First-principles data

Crystal, Symmetry, System, Method, Result
barium zirconium tin oxide (Ba2ZrSnO6), "P4/mmm, No. 123", [100] axis strained uniaxially by +1%, DFT (r2SCAN), average electron effective mass 0.33 m0
hafnium titanium nitride (HfTiN2), "P-6m2, No. 187", -, SCAN, electronic DOS in a window of about ±0.2 eV centered on the Fermi energy 0.253 states/eV per atom
NiCoGeSi, "P21, No. 4", -, DFT (PBEsol), unit-cell edge length a 4.505 angstrom; b lattice parameter 4.526 angstrom; length of lattice vector c 4.518 angstrom; mass per unit volume 7.874 g/cm³; average nearest-neighbor distance 2.335 angstrom; angle between the a and c axes of the conventional cell 90.79 deg
Ag-Al compound AgAl5, "C2/m, No. 12", -, DFT (PBE), lowest optical phonon frequency at Γ (imaginary shown as negative) 76.38 1/cm